First-principles data

Formula	Space group	Case	Theory	Remark	Result
ScRuSi	Pnma	-	LAK	not checked against measurements	specific Sharvin conductance, (001) plane 0.546 ×10¹⁵ S/m²; specific Sharvin conductance, (100) plane 0.393 ×10¹⁵ S/m²; specific Sharvin conductance, (010) plane 0.655 ×10¹⁵ S/m²; specific Sharvin conductance, (110) plane 0.592 ×10¹⁵ S/m²; specific Sharvin conductance, (101) plane 0.484 ×10¹⁵ S/m²; specific Sharvin conductance, (011) plane 0.650 ×10¹⁵ S/m²
a-In-Zn-O (cation ratio In:Zn = 1:3)	-	O atom (neighbours Zn at 1.95 Å (which has 4 O), Zn at 1.98 Å (4 O), In at 2.19 Å (6 O), Zn at 2.30 Å (4 O); 2.65 Å from the defect) at interstitial H (charge -1; as H on metal; nearest metals Zn at 1.6 Å, Zn at 1.8 Å, Zn at 1.8 Å, Zn at 2.5 Å and Zn at 3.3 Å)	HSE06 on r2SCAN geometries	such values missed their lab check; a learned potential made the glass; usually not the lowest form at this charge	C_Q (e²qQ/h) of ¹⁷O 4.50 MHz; asymmetry parameter of the nuclear quadrupole interaction 0.77
hydroxylated wurtzite ZnO(0001) (5.6 bridging OH/nm²)	-	surface Zn atom (bonded to 4 O; 1.2 Å below the adsorbate-free surface's top heavy atom; one of 3 alike) beside the adsorbed product of the step O-H* + InMe3 → O-InMe2* + CH4, coverage 0.92 per nm²	r2SCAN on r2SCAN+rVV10 geometries	the slab has an unscreened polarization field; the product may have lower forms	Zn Bader charge (ground state) 1.29 e; Bader charge of Zn with the core hole (hole charge included) 1.85 e; range of initial-state Zn 2p3/2 core-level shifts among like atoms (max − min) 0.29 eV
interstitial Rb in amorphous InGaZnO4	-	charge +1, Fermi level at mid-gap, mean over cells' lowest sites	PBEsol on r2SCAN geometries	not checked against measurements; a learned potential made the glass	formation energy in the Rb-rich limit (bulk Rb reference) -2.24 eV; solution energy relative to a free Rb atom -3.07 eV
WOF4 + HCOOH → WO(HCOO)F3 + HF (gas-phase protonolysis)	-	-	ωB97X-D3(BJ)	-	Δ_rS(298 K, 1 bar) -24.3 J/(mol K); ΣZPE(products) − ΣZPE(reactants) -6.4 kJ mol⁻¹
one Ag atom on free-standing monolayer 1H-WSe2 with O in place of one Se of the upper face	-	-	RPBE on r2SCAN+rVV10 geometries	not checked against measurements	E_b(top→bottom) through the sheet, referenced to the landing site 5.08 eV; activation energy for passing through the sheet from below, starting from the landing site 5.14 eV
perovskite SrTiO3 with 4 Ba for Sr in 8 formula units	-	one quasi-random cell, (001) film at +3% biaxial strain, space group Ama2, pseudocubic axes a ≤ b	LDA	not checked against measurements; for one orientation of the dopants; the cell is polar, so this may be a frozen ferroelectric's response; omits the quantum motion that keeps real SrTiO3 non-polar; includes local shifts around the defects	P_ion (formal charges) 30.2 μC cm⁻²
Ru(0001) + 4.0 Cl nm⁻² (terrace)	-	etch step *RuCl3 + *Cl → RuCl4(g) (the Ru is an adatom, and takes Cl from the terrace), 1.01 nm² cell	rev-vdW-DF2//r2SCAN+rVV10	not checked against measurements; a lower path may exist; a structure isn't fully relaxed; the open-shell product is less sure; the saddle may be that of another motion	overall activation barrier including product desorption (maximum energy increase from any state to a subsequent one) 6.05 eV
NH3* adlayer on Sc–Si-terminated ScSi(010) (axis lengths c < a < b)	-	1.16 nm² cell	RPBE//rev-vdW-DF2	not checked against measurements	average chemisorption or physisorption energy per adsorbate at 0.9 per nm², negative if bound -0.64 eV; average chemisorption or physisorption energy per adsorbate at 3.4 per nm², negative if bound -0.61 eV
a-SiO2 with a surface OH coverage of 4.1 per nm²	-	reaction O-H* + AlMe2(OiPr) → O-AlMe2* + iPrOH (AlMe2(OiPr) = isopropoxodimethylaluminium) at a full inhibitor layer of bis(dimethylamino)dimethylsilane (bound by SiMe2(NMe2)2 + H* → SiC4H12N* + C2H7N; 2.1 per nm²), 1.45 nm² cell, gas at 10 Pa	transition-state theory on rev-vdW-DF2//r2SCAN+rVV10	not checked against measurements; from a constrained structure, not a true saddle; one patch of a glass that a learned potential made; the slab has a lower form; the top may be a constrained point on the way into the layer; with estimated vibrations	log10 of the site-normalised net rate (s⁻¹) at 150 °C, parallel reactions not considered 1.9; log10 of the site-normalised net rate (s⁻¹) at 250 °C, parallel reactions not considered 0.9; log10 of the site-normalised net rate (s⁻¹) at 350 °C, parallel reactions not considered 0.2
bare monoclinic ZrO2(-111)	-	reaction Zr(acac)3* + Hacac(g) → Zr(acac)4* + H* (on O) at a top Zr atom (originally bonded to 6 O), 1.33 nm² cell	ωB97M-V//r2SCAN+rVV10	not checked against measurements; a state may be metastable; crowded by its periodic images	reaction energy of ligand uptake -1.30 eV
W(CO)3* dissociation to W(CO)2* + CO* on Si-terminated WSi2(112) (tetragonal phase)	-	-	optB88-vdW//rev-vdW-DF2	the same calculation in rev-vdW-DF2 missed its lab check	forward activation barrier from the adsorbed reactant 0.78 eV
lone lithium adatom on suspended monolayer 1H-MoS2 with one oxygen dopant replacing an S atom of the upper face	-	where it lands from above, in a periodic sheet of 81 atoms	r2SCAN+rVV10	the spin state depends on the k-mesh	HOMO energy relative to the vacuum level on the atom's side -4.15 eV; E_LUMO vs. vacuum level on the side with the atom -4.07 eV
amorphous In-Ga-Zn-O (In:Ga:Zn = 1:1:4)	-	O atom (bonded to 1 In and 3 Zn at 1.96 to 2.22 Å), defect-free, quenched sample 1	r2SCAN with semicore states	such values missed their lab check; a learned potential made the glass	C_Q (e²qQ/h) of ¹⁷O -3.45 MHz
bixbyite In2O3	Ia-3, cubic	Ga_{In}-O_{i} complex, charge 0, on the In site with 6 O at 2.13 to 2.23 Å	r²SCAN	such values missed their lab check	O 1s initial-state CLS (binding-energy scale, perfect-crystal reference) of one atom at a distance of 2.9 Å from the defect centre 0.18 eV; O 1s initial-state CLS (binding-energy scale, perfect-crystal reference) of one atom at a distance of 3.4 Å from the defect centre -0.07 eV; oxygen 1s initial-state core-level shift (CLS) in binding energy with respect to the pristine crystal, for the one atom with the lower value among 2 inequivalent types 3.7 Å from the center of the defect -0.08 eV; initial-state ΔE_B(O 1s) w.r.t. perfect crystal (one atom at r = 3.7 Å from defect center, higher-valued of 2 site types at this r) 0.00 eV; O 1s initial-state CLS (binding-energy scale, perfect-crystal reference) of one atom at a distance of 5.3 Å from the defect centre 0.13 eV
a-In-Ga-O (cation ratio In:Ga = 1:5)	-	Ga atom (neighbours O at 1.88, 1.88 and 1.90 Å; H at 1.53 Å; nearest metal Ga at 2.93 Å; 1.53 Å from the defect) at interstitial H (charge -1; as H on metal; nearest metals Ga at 1.5 Å, Ga at 2.8 Å, Ga at 3.1 Å, Ga at 3.3 Å and In at 3.4 Å)	LAK ΔSCF on r2SCAN geometries	not checked against measurements; a learned potential made the glass; usually not the lowest form at this charge; without the cell's charged background, about 0.2 eV higher per unit of positive charge	ΔBE(Ga 2p) relative to the Ga mean in the defect-free film -0.65 eV